Compound & Space group & Theory & Remark & Net moment [μB per atom] \\
\hline
Gd₂MoO₆ & P2₁2₁2₁, No. 19 & r2SCAN & the magnetic order is undecided & 0.0 \\
C₄NbTi₃ & R-3m, No. 166 & r²SCAN+rVV10 & - & 0.0 \\
rhombohedral Sb2Te3 & R-3m & r²SCAN+D4 & - & 0.0 \\
Ag2ZnSiTe3S & Cm & r²SCANh & - & 0.0 \\
Bi₂Na₅ & Ibam, No. 72 & r2SCAN & the magnetic order is undecided & 0.0 \\
CdZn2S3 & Imm2 & HSE06 & - & 0.0 \\
SeSi₃Y₄ & I4/mmm, No. 139 & r2SCAN & - & 0.0 \\
NiSn & P6₃/mmc, No. 194 & r2SCAN & - & 0.0 \\
LiNdO₆Ti₂ & Pmc2₁, No. 26 & r²SCAN+rVV10 & 4f moments left out & 0.0 \\
Sb₃Sc₄Se & Cmmm, No. 65 & r²SCAN+rVV10 & - & 0.0 \\
MnO₆Sr₂Ta & C2/m, No. 12 & r²SCAN+U & - & 0.0 \\
Ca₂Si₆Sr & C2/m, No. 12 & r2SCAN & - & 0.0 \\